At the ωB97M-V//ωB97X-D3(BJ) level, gaseous HfEt(NMe2)2 (name: bis(dimethylamido)(ethyl)hafnium) (remark: more diffuse functions might bind the anion more) shows a Hf 5d share of the extra electron's orbital in the relaxed anion of 52 %, a Hf 6s share of the extra electron's orbital in the relaxed anion of 33 %, a share of the extra electron's orbital in the relaxed anion that lies outside the free atoms' occupied shells of 8 % and a root-mean-square radius of the extra electron's orbital in the relaxed anion of 2.5 Å.